Calculated properties

When a V<sub>S</sub><sup>0</sup> center (site 3 of 6) in Nb<sub>2</sub>Pt<sub>3</sub>S<sub>6</sub>Se<sub>4</sub> (P3m1, #156) (45-atom cell, from the pure elements) is calculated with SevenNet-0 (machine-learned potential) (remark: doubtful: it includes the strain energy of another functional's geometry), the formation energy E<sub>f</sub> is 0.3 eV.